Computed values

Hg3Se2Cl2 (space group I2_13, #199), same cell size and shape as Hg3Te2Cl2 by r²SCAN => computed smallest direct gap 2.284 eV; vs experiment: unstrained Hg3Se2Cl2 (I213): band gap 3.2 eV
CdMg4O5 (space group I-4m2, #119) by PET-OMAD-S+D3(BJ) (machine-learned potential) => volume 12.5 Å³ per atom
YScV2O8 (space group I-4, #82) by GGA-PBEsol => bulk modulus 162 GPa
Rh5Ni (space group P4/mmm, #123) by HSE => computed band gap 0.00 eV
Co2SiGe2 (space group P-3m1, #164) by HSE => computed band gap 0.00 eV
CuAuSn (space group R-3m) by r2SCAN+SOC => density of states within about 0.2 eV of the Fermi level 0.339 states/eV per atom
MgRhGa (space group P-62m, #189) by BLYP => density of states within about 0.2 eV of the Fermi level 0.406 states/eV per atom
Ta2VCo2Ni (space group C2/m) by optPBE-vdW => volume 13.4 Å³ per atom
La3YNi4 (space group Cm) by LAK (remark: doubtful: it includes the strain energy of another functional's geometry) => energy of mixing from LaNi and YNi in the Cmcm structure 10.10 meV/atom
Cd6TeSe5 (space group Cm, #8) by bond-order (force field) => bulk modulus 49 GPa
VCr3Ru4 (space group Im-3m, #229) by PET-OMat-S (machine-learned potential) => formation energy 0.08 eV per atom
Sr2CuAgF8 (space group Fmmm, #69) by r²SCAN => density 4.660 g/cm³, mean distance to the nearest neighbour 2.066 Å, lattice constant a 7.998 Å, lattice constant b 8.184 Å, lattice constant c 10.86 Å, mean distance from Ag to its 4 nearest neighbours 2.071 Å
RuNi3Al4 (space group Im-3m, #229) by GGA-PBEsol => formation energy -0.68 eV per atom
WPtCd (space group P4/nmm), -1.5% biaxial strain in the (001) plane by r²SCAN => density of states within about 0.2 eV of the Fermi level 0.398 states/eV per atom, energy relative to the unstrained cell 9.816 meV/atom, mean in-plane stress, positive in tension -6.202 GPa
Ta2Mo3 (space group Fmmm, #69) by MACE-MPA-0 (machine-learned potential) => bulk modulus 281 GPa
BaGaAlSe4 (space group P4/nbm, #125), under biaxial strain of +0.75% in the (001) plane by HSE06+BSE => refractive index at 589 nm with excitons 2.591